Relaxed structures from a DFT study of interstitial H near the interface of pseudomorphic Al0.5Ga0.5N on GaN(0001)

They can include metastable forms and reference structures, such as a clean host or a free molecule. Learned potentials proposed many of the starting structures, and made any amorphous part.

A periodic cell (Al80Ga240HN320, net moment 1 μB), relaxed in HSE06:
641
Lattice="12.7344 11.0283 0 -12.7344 11.0283 0 0 0 25.6158" pbc="T T T"
N 0.002 1.839 0.726
N -4.778 4.594 0.681
N -1.59 4.597 0.726
N 1.588 4.594 0.686
N 4.778 4.596 0.732
N -6.37 7.351 0.681
N -3.183 7.354 0.727
N -0.007 7.354 0.686
N 3.185 7.356 0.732
N 6.368 7.354 0.687
N -11.142 10.11 0.727
N -7.961 10.107 0.682
N -4.774 10.111 0.726
N -1.595 10.11 0.682
N 1.593 10.111 0.727
N 4.773 10.109 0.682
N 7.961 10.112 0.727
N 11.14 10.109 0.682
N -9.553 12.861 0.686
N -6.366 12.867 0.727
N -3.187 12.866 0.682
N 0.001 12.868 0.726
N 3.181 12.866 0.682
N 6.369 12.868 0.726
N 9.549 12.866 0.681
N -4.778 15.623 0.682
N -1.591 15.625 0.726
N 1.589 15.622 0.681
N 4.777 15.625 0.726
N -3.181 18.382 0.727
N -0.002 18.379 0.682
N 3.185 18.382 0.726
Ga -3.189 3.674 1.334
Ga 0.003 3.679 1.35
Ga 3.178 3.671 1.336
Ga -4.782 6.431 1.335
Ga 1.584 6.432 1.336
Ga 4.782 6.438 1.35
Ga -9.547 9.193 1.348
Ga -6.372 9.187 1.335
Ga -3.18 9.194 1.348
Ga -0.007 9.19 1.337
Ga 6.363 9.19 1.337
Ga 9.555 9.194 1.348
Ga -7.963 11.943 1.337
Ga -1.598 11.946 1.335
Ga 4.77 11.946 1.335
Ga 11.137 11.945 1.335
Ga -4.771 11.95 1.348
Ga 1.596 11.951 1.348
Ga 7.964 11.952 1.348
Ga -3.189 14.702 1.335
Ga 0.004 14.708 1.348
Ga 3.178 14.702 1.334
Ga 6.372 14.708 1.348
Ga -4.779 17.459 1.337
Ga -1.587 17.465 1.348
Ga 1.586 17.459 1.335
Ga 4.779 17.464 1.348
Ga -0.006 20.215 1.335
Ga -1.59 6.436 1.35
Ga 3.188 9.196 1.351
Ga -11.139 11.948 1.35
Ga -6.361 14.706 1.351
N -3.186 3.675 3.296
N 0.001 3.677 3.305
N 3.181 3.675 3.297
N -4.778 6.432 3.296
N -1.591 6.434 3.306
N 1.589 6.433 3.297
N 4.777 6.435 3.305
N -9.55 9.192 3.304
N -6.37 9.189 3.296
N -3.182 9.192 3.304
N -0.003 9.19 3.298
N 3.185 9.193 3.306
N 6.365 9.19 3.298
N 9.552 9.192 3.304
N -11.142 11.948 3.306
N -7.961 11.946 3.297
N -4.774 11.949 3.304
N -1.595 11.947 3.296
N 1.593 11.949 3.304
N 4.773 11.947 3.296
N 7.96 11.949 3.304
N 11.14 11.947 3.296
N -6.365 14.705 3.306
N -3.186 14.704 3.296
N 0.001 14.706 3.304
N 3.181 14.704 3.296
N 6.368 14.706 3.304
N -4.777 17.46 3.298
N -1.591 17.463 3.304
N 1.589 17.461 3.296
N 4.776 17.463 3.304
N -0.003 20.218 3.296
Ga -0.002 1.838 3.933
Ga -4.775 4.596 3.935
Ga -1.594 4.595 3.932
Ga 1.592 4.596 3.935
Ga 4.774 4.595 3.932
Ga -6.367 7.353 3.935
Ga -3.186 7.352 3.932
Ga 0 7.353 3.936
Ga 3.182 7.352 3.932
Ga 6.368 7.353 3.936
Ga -11.145 10.109 3.932
Ga -7.959 10.11 3.936
Ga -4.777 10.109 3.932
Ga -1.592 10.111 3.936
Ga 1.59 10.11 3.933
Ga 4.776 10.111 3.936
Ga 7.958 10.11 3.932
Ga 11.143 10.11 3.935
Ga -9.551 12.867 3.935
Ga -6.369 12.866 3.933
Ga -3.183 12.867 3.935
Ga -0.002 12.866 3.931
Ga 3.184 12.867 3.935
Ga 6.366 12.866 3.931
Ga 9.551 12.867 3.935
Ga -4.775 15.624 3.936
Ga -1.593 15.623 3.932
Ga 1.592 15.624 3.935
Ga 4.774 15.623 3.931
Ga -3.185 18.38 3.932
Ga 0 18.381 3.935
Ga 3.182 18.38 3.932
N -0.001 1.838 5.892
N -4.776 4.596 5.893
N -1.593 4.595 5.892
N 1.591 4.596 5.893
N 4.774 4.595 5.891
N -6.368 7.352 5.893
N -3.185 7.352 5.892
N -0.001 7.353 5.893
N 3.182 7.352 5.891
N 6.367 7.353 5.893
N -11.144 10.109 5.892
N -7.96 10.109 5.894
N -4.777 10.109 5.891
N -1.593 10.11 5.894
N 1.59 10.109 5.892
N 4.775 10.11 5.894
N 7.958 10.11 5.892
N 11.142 10.11 5.893
N -9.552 12.867 5.893
N -6.369 12.866 5.892
N -3.184 12.867 5.893
N -0.001 12.866 5.891
N 3.183 12.867 5.893
N 6.366 12.866 5.891
N 9.55 12.867 5.893
N -4.776 15.624 5.894
N -1.593 15.623 5.891
N 1.591 15.624 5.893
N 4.774 15.623 5.891
N -3.185 18.381 5.892
N -0.001 18.381 5.893
N 3.182 18.38 5.891
Ga -3.184 3.676 6.525
Ga -0.002 3.676 6.525
Ga 3.183 3.676 6.525
Ga -4.776 6.434 6.525
Ga -1.593 6.433 6.525
Ga 1.591 6.434 6.525
Ga 4.774 6.433 6.525
Ga -9.552 9.19 6.525
Ga -6.368 9.191 6.526
Ga -3.185 9.19 6.525
Ga -0.001 9.191 6.526
Ga 3.182 9.19 6.525
Ga 6.367 9.191 6.526
Ga 9.549 9.19 6.525
Ga -11.144 11.947 6.525
Ga -7.96 11.947 6.526
Ga -4.777 11.947 6.525
Ga -1.593 11.948 6.525
Ga 1.59 11.948 6.525
Ga 4.775 11.948 6.525
Ga 7.958 11.947 6.525
Ga 11.142 11.948 6.526
Ga -6.369 14.704 6.525
Ga -3.184 14.705 6.526
Ga -0.001 14.704 6.525
Ga 3.183 14.705 6.525
Ga 6.366 14.704 6.525
Ga -4.776 17.462 6.526
Ga -1.593 17.461 6.525
Ga 1.591 17.462 6.525
Ga 4.774 17.461 6.525
Ga -0.001 20.219 6.526
N -3.185 3.676 8.483
N -0.002 3.676 8.485
N 3.182 3.676 8.483
N -4.777 6.433 8.483
N -1.594 6.433 8.485
N 1.591 6.433 8.483
N 4.774 6.433 8.485
N -9.552 9.19 8.485
N -6.368 9.19 8.483
N -3.185 9.19 8.485
N -0.001 9.191 8.483
N 3.182 9.19 8.485
N 6.366 9.191 8.483
N 9.549 9.19 8.485
N -11.144 11.947 8.485
N -7.96 11.947 8.483
N -4.777 11.947 8.485
N -1.593 11.948 8.483
N 1.59 11.947 8.485
N 4.774 11.948 8.483
N 7.957 11.947 8.485
N 11.141 11.947 8.483
N -6.369 14.704 8.485
N -3.185 14.705 8.483
N -0.002 14.704 8.485
N 3.182 14.705 8.483
N 6.366 14.704 8.485
N -4.776 17.462 8.483
N -1.593 17.461 8.485
N 1.591 17.462 8.483
N 4.774 17.461 8.485
N -0.001 20.219 8.483
Ga -0.003 1.837 9.118
Ga -4.776 4.596 9.116
Ga -1.594 4.595 9.118
Ga 1.592 4.596 9.116
Ga 4.773 4.595 9.118
Ga -6.368 7.353 9.116
Ga -3.186 7.352 9.118
Ga 0 7.353 9.116
Ga 3.181 7.352 9.118
Ga 6.367 7.353 9.116
Ga -11.145 10.109 9.118
Ga -7.959 10.11 9.116
Ga -4.778 10.109 9.119
Ga -1.592 10.11 9.116
Ga 1.589 10.109 9.118
Ga 4.775 10.11 9.116
Ga 7.957 10.109 9.118
Ga 11.142 10.11 9.116
Ga -9.551 12.867 9.116
Ga -6.37 12.866 9.118
Ga -3.184 12.867 9.116
Ga -0.002 12.866 9.118
Ga 3.183 12.867 9.116
Ga 6.365 12.866 9.118
Ga 9.55 12.867 9.116
Ga -4.776 15.624 9.116
Ga -1.594 15.623 9.118
Ga 1.591 15.624 9.116
Ga 4.773 15.623 9.118
Ga -3.186 18.38 9.118
Ga 0 18.381 9.116
Ga 3.181 18.38 9.119
N -0.004 1.836 11.078
N -4.775 4.596 11.073
N -1.596 4.594 11.078
N 1.592 4.596 11.073
N 4.771 4.594 11.078
N -6.367 7.353 11.073
N -3.188 7.351 11.079
N 0 7.353 11.073
N 3.179 7.351 11.078
N 6.368 7.353 11.072
N -11.147 10.108 11.079
N -7.958 10.11 11.073
N -4.779 10.108 11.079
N -1.591 10.111 11.073
N 1.588 10.108 11.078
N 4.776 10.111 11.073
N 7.955 10.108 11.079
N 11.143 10.11 11.073
N -9.55 12.867 11.073
N -6.371 12.865 11.078
N -3.183 12.867 11.073
N -0.004 12.865 11.079
N 3.184 12.868 11.073
N 6.363 12.865 11.079
N 9.551 12.867 11.073
N -4.775 15.625 11.073
N -1.596 15.622 11.079
N 1.592 15.625 11.073
N 4.771 15.622 11.079
N -3.187 18.379 11.079
N 0.001 18.382 11.073
N 3.18 18.379 11.079
Ga -3.188 3.675 11.716
Ga 0 3.677 11.704
Ga 3.18 3.675 11.715
Ga -4.779 6.432 11.716
Ga -1.592 6.434 11.704
Ga 1.588 6.432 11.715
Ga 4.776 6.434 11.704
Ga -9.551 9.191 11.705
Ga -6.371 9.189 11.716
Ga -3.183 9.191 11.705
Ga -0.004 9.189 11.715
Ga 3.184 9.191 11.704
Ga 6.363 9.189 11.715
Ga 9.551 9.191 11.705
Ga -11.142 11.948 11.705
Ga -7.963 11.946 11.716
Ga -4.775 11.948 11.705
Ga -1.596 11.946 11.716
Ga 1.592 11.949 11.705
Ga 4.772 11.946 11.715
Ga 7.959 11.948 11.705
Ga 11.139 11.946 11.716
Ga -6.367 14.705 11.704
Ga -3.187 14.703 11.716
Ga 0 14.706 11.705
Ga 3.18 14.703 11.716
Ga 6.367 14.705 11.705
Ga -4.779 17.46 11.715
Ga -1.592 17.463 11.705
Ga 1.588 17.46 11.716
Ga 4.776 17.462 11.705
Ga -0.004 20.217 11.716
N -3.216 3.659 13.683
N 0.029 3.694 13.659
N 3.152 3.658 13.682
N -4.807 6.416 13.684
N 1.56 6.416 13.682
N -1.563 6.451 13.659
N 4.805 6.451 13.659
N -9.522 9.208 13.66
N -6.399 9.173 13.684
N -3.154 9.208 13.66
N -0.032 9.173 13.682
N 3.213 9.209 13.659
N 6.336 9.173 13.682
N 9.58 9.208 13.66
N -7.99 11.93 13.683
N -1.623 11.93 13.683
N 4.744 11.931 13.683
N 11.111 11.93 13.683
N -11.113 11.965 13.659
N -4.746 11.965 13.659
N 1.621 11.966 13.659
N 7.988 11.965 13.66
N -6.337 14.722 13.659
N -3.215 14.687 13.683
N 0.029 14.722 13.66
N 3.152 14.687 13.683
N 6.396 14.722 13.66
N -4.807 17.444 13.682
N 1.56 17.444 13.684
N -1.562 17.479 13.66
N 4.805 17.479 13.66
N -0.032 20.201 13.684
Ga 0.001 1.839 14.277
Al -4.778 4.595 14.265
Ga -1.591 4.597 14.277
Al 1.589 4.594 14.263
Ga 4.777 4.596 14.276
Al -6.37 7.352 14.265
Ga -3.182 7.354 14.278
Al -0.003 7.352 14.263
Ga 3.185 7.354 14.276
Al 6.365 7.352 14.263
Ga -11.142 10.111 14.278
Al -7.961 10.109 14.265
Ga -4.774 10.111 14.278
Al -1.594 10.109 14.265
Ga 1.593 10.111 14.276
Al 4.773 10.109 14.263
Ga 7.96 10.111 14.278
Al 11.14 10.109 14.265
Al -9.553 12.865 14.264
Ga -6.366 12.867 14.277
Al -3.186 12.866 14.264
Ga 0.001 12.868 14.278
Al 3.181 12.866 14.264
Ga 6.368 12.868 14.278
Al 9.548 12.866 14.265
Al -4.777 15.623 14.263
Ga -1.591 15.625 14.278
Al 1.589 15.623 14.265
Ga 4.777 15.625 14.278
Ga -3.183 18.382 14.278
Al -0.003 18.38 14.265
Ga 3.185 18.382 14.278
N 0.027 1.853 16.234
N -4.809 4.577 16.161
N -1.565 4.612 16.234
N 1.557 4.576 16.159
N 4.804 4.611 16.234
N -6.401 7.334 16.161
N -0.034 7.334 16.159
N 6.334 7.334 16.159
N -3.156 7.369 16.236
N 3.211 7.37 16.234
N -11.115 10.126 16.236
N -7.992 10.091 16.161
N -4.747 10.126 16.236
N -1.625 10.091 16.161
N 1.619 10.127 16.234
N 4.743 10.092 16.159
N 7.986 10.126 16.237
N 11.108 10.09 16.161
N -9.584 12.847 16.16
N -3.217 12.848 16.161
N 3.15 12.848 16.161
N 9.517 12.848 16.161
N -6.339 12.882 16.234
N 0.027 12.884 16.236
N 6.395 12.883 16.236
N -4.808 15.605 16.159
N -1.564 15.64 16.236
N 1.558 15.605 16.161
N 4.803 15.641 16.236
N -3.157 18.397 16.237
N -0.034 18.362 16.161
N 3.211 18.397 16.236
Ga -3.194 3.671 16.804
Al 0.002 3.678 16.796
Ga 3.173 3.67 16.801
Ga -4.786 6.428 16.805
Al -1.588 6.436 16.8
Ga 1.581 6.428 16.801
Al 4.78 6.437 16.796
Al -9.547 9.194 16.8
Ga -6.377 9.185 16.805
Al -3.179 9.193 16.8
Ga -0.01 9.185 16.804
Al 3.188 9.196 16.796
Ga 6.356 9.185 16.805
Al 9.554 9.193 16.801
Ga -7.969 11.942 16.804
Ga -1.602 11.942 16.804
Ga 4.765 11.943 16.804
Ga 11.132 11.942 16.804
Al -11.139 11.95 16.8
Al -4.771 11.95 16.8
Al 1.596 11.951 16.799
Al 7.963 11.95 16.8
Al -6.361 14.706 16.796
Ga -3.194 14.699 16.804
Al 0.004 14.708 16.8
Ga 3.173 14.7 16.805
Al 6.371 14.708 16.8
Ga -4.787 17.456 16.805
Al -1.588 17.465 16.801
Ga 1.581 17.457 16.805
Al 4.78 17.465 16.8
Ga -0.011 20.214 16.805
N 0.029 3.694 18.689
N -1.558 6.453 18.695
N 4.808 6.453 18.689
N -9.518 9.211 18.695
N -3.149 9.21 18.695
N 3.217 9.216 18.688
N 9.583 9.21 18.695
N -11.11 11.967 18.695
N -4.741 11.966 18.694
N 1.625 11.969 18.694
N 7.992 11.967 18.695
N -6.329 14.721 18.688
N 0.033 14.725 18.695
N 6.4 14.725 18.695
N -1.56 17.482 18.695
N 4.808 17.482 18.695
N -3.217 3.658 18.764
N 3.151 3.657 18.759
N -4.808 6.415 18.764
N 1.558 6.415 18.759
N -6.399 9.172 18.764
N -0.032 9.172 18.764
N 6.333 9.171 18.765
N -7.991 11.93 18.764
N -1.624 11.929 18.764
N 4.743 11.931 18.763
N 11.109 11.928 18.764
N -3.215 14.686 18.763
N 3.151 14.687 18.764
N -4.81 17.443 18.765
N 1.559 17.444 18.764
N -0.033 20.201 18.764
Ga 0.006 1.843 19.332
Al -4.782 4.592 19.332
Ga -1.585 4.599 19.332
Al 1.581 4.59 19.322
Ga 4.787 4.597 19.32
Al -6.374 7.349 19.333
Al -0.006 7.349 19.332
Al 6.357 7.348 19.335
Ga -3.175 7.357 19.333
Ga 3.191 7.362 19.32
Ga -11.136 10.114 19.334
Al -7.965 10.106 19.333
Ga -4.767 10.114 19.333
Al -1.598 10.106 19.333
Ga 1.599 10.116 19.332
Al 4.769 10.108 19.332
Ga 7.965 10.114 19.334
Al 11.135 10.106 19.333
Al -9.557 12.864 19.332
Ga -6.358 12.87 19.332
Al -3.19 12.863 19.332
Ga 0.007 12.872 19.333
Al 3.177 12.864 19.332
Ga 6.375 12.872 19.334
Al 9.544 12.863 19.333
Al -4.781 15.619 19.332
Ga -1.584 15.629 19.334
Al 1.585 15.621 19.333
Ga 4.783 15.629 19.333
Ga -3.178 18.385 19.334
Al -0.007 18.378 19.333
Ga 3.191 18.386 19.334
N -4.812 4.576 21.225
N 1.538 4.565 21.209
N -6.403 7.332 21.225
N -0.035 7.333 21.226
N 6.324 7.328 21.229
N -7.995 10.089 21.226
N -1.627 10.089 21.226
N 4.741 10.095 21.225
N 11.105 10.088 21.226
N -9.586 12.846 21.226
N -3.218 12.846 21.225
N 3.148 12.848 21.225
N 9.514 12.846 21.226
N -4.806 15.602 21.225
N 1.556 15.605 21.225
N -0.037 18.361 21.226
N 0.027 1.852 21.295
N -1.566 4.612 21.295
N 4.827 4.598 21.273
N -3.153 7.37 21.295
N 3.212 7.396 21.273
N -11.113 10.127 21.295
N -4.744 10.125 21.295
N 1.619 10.133 21.295
N 7.986 10.126 21.296
N -6.334 12.879 21.295
N 0.029 12.886 21.295
N 6.398 12.886 21.295
N -1.561 15.642 21.295
N 4.805 15.642 21.295
N -3.157 18.397 21.296
N 3.213 18.399 21.295
Ga -3.196 3.67 21.863
Al -0.001 3.676 21.862
Ga 3.174 3.675 21.857
Ga -4.786 6.428 21.863
Al -1.587 6.436 21.865
Ga 1.585 6.426 21.857
Al 4.764 6.427 21.865
Al -9.546 9.194 21.865
Ga -6.378 9.185 21.863
Al -3.178 9.193 21.865
Ga -0.01 9.185 21.863
Al 3.187 9.204 21.861
Ga 6.353 9.182 21.863
Al 9.553 9.193 21.865
Ga -7.969 11.942 21.863
Al -4.769 11.948 21.864
Ga -1.602 11.942 21.863
Ga 4.766 11.945 21.863
Ga 11.13 11.94 21.863
Al -11.138 11.951 21.865
Al 1.595 11.954 21.865
Al 7.963 11.95 21.865
Al -6.354 14.702 21.862
Ga -3.191 14.698 21.863
Al 0.005 14.709 21.865
Ga 3.173 14.7 21.863
Al 6.371 14.709 21.865
Ga -4.791 17.455 21.863
Al -1.589 17.465 21.865
Ga 1.581 17.457 21.863
Al 4.78 17.465 21.865
Ga -0.012 20.213 21.863
H 3.207 5.529 22.73
N 3.151 3.639 23.839
N -3.218 3.658 23.822
N 0.034 3.696 23.759
N -4.811 6.414 23.822
N 1.543 6.424 23.839
N -1.561 6.455 23.761
N 4.825 6.463 23.779
N -9.516 9.21 23.761
N -6.4 9.169 23.822
N -3.149 9.211 23.761
N -0.037 9.176 23.823
N 3.218 9.214 23.759
N 6.335 9.175 23.824
N 9.585 9.211 23.761
N -7.991 11.923 23.823
N -1.627 11.93 23.822
N 4.741 11.93 23.823
N 11.108 11.928 23.823
N -11.109 11.964 23.761
N -4.74 11.967 23.76
N 1.626 11.97 23.76
N 7.994 11.97 23.76
N -6.33 14.724 23.759
N -3.217 14.686 23.823
N 0.035 14.726 23.76
N 3.149 14.686 23.822
N 6.402 14.726 23.76
N -4.806 17.443 23.824
N 1.558 17.442 23.822
N -1.556 17.482 23.76
N 4.81 17.482 23.76
N -0.036 20.198 23.822
Ga 0.005 1.841 24.389
Al -4.78 4.594 24.398
Ga -1.587 4.599 24.389
Al 1.584 4.591 24.404
Ga 4.788 4.593 24.4
Al -6.372 7.35 24.398
Ga -3.182 7.356 24.39
Al -0.017 7.359 24.404
Ga 3.188 7.365 24.4
Al 6.378 7.359 24.405
Ga -11.139 10.109 24.39
Al -7.962 10.104 24.398
Ga -4.771 10.112 24.389
Al -1.598 10.111 24.398
Ga 1.595 10.115 24.39
Al 4.772 10.11 24.398
Ga 7.965 10.116 24.389
Al 11.139 10.108 24.398
Al -9.554 12.849 24.404
Ga -6.362 12.868 24.39
Al -3.188 12.865 24.398
Ga 0.005 12.871 24.389
Al 3.18 12.865 24.398
Ga 6.372 12.871 24.389
Al 9.547 12.866 24.398
Al -4.778 15.622 24.398
Ga -1.586 15.627 24.389
Al 1.588 15.622 24.398
Ga 4.78 15.627 24.389
Ga -3.176 18.384 24.389
Al -0.004 18.378 24.398
Ga 3.188 18.383 24.389
